According to r²SCAN+rVV10, K7Si3C32F21 [P3] has a computed band gap Eg of 0.4 eV.
According to DFT (r2SCAN), CaZnPb [P3m1] has a K0 of 40 GPa.
At the r²SCAN+rVV10 level, Y(OH)Se [P6₃mc] shows a volumetric mass density of 4.81 g cm⁻³ and a crystal binding energy relative to isolated atoms of 5.26 eV/atom.
Experiment gives FeCl3 (R-3) a density of 2.898 g/cm³ (298 K) and a cohesive energy of 1180.8 kJ/mol (298 K). According to r²SCAN+rVV10, molysite (iron trichloride) has a volumetric mass density of 2.95 g cm⁻³, a decomposition energy (negative if stable) of -208 meV per atom and a crystal binding energy relative to isolated atoms of 3.37 eV/atom.
At the DFT (r2SCAN) level, BaCu₆O₈ [Cmmm] shows a magnetic moment per atom of 0.0 μ_B/atom.
At the hybrid DFT (HSE06) level, NaAlS₂ [R3̄m] shows a computed minimum direct band gap of 4.10 eV, a volumetric mass density of 2.65 g cm⁻³ and a decomposition energy (negative if stable) of -39 meV per atom.
According to DFT (PBE), MnNiAs [Pnma] has a magnetic moment per atom of 0.0 μ_B/atom.
At the DFT (r2SCAN) level, Li₃CoNiGa₃ [R3m] shows a maximum local magnetic moment of 0.94 μ_B, a Js of 0.00 T, an absolute DOS spin polarization at EF of 0.0 % and an energy change from FM to the most stable non-FM ordering of -4 meV per magnetic atom.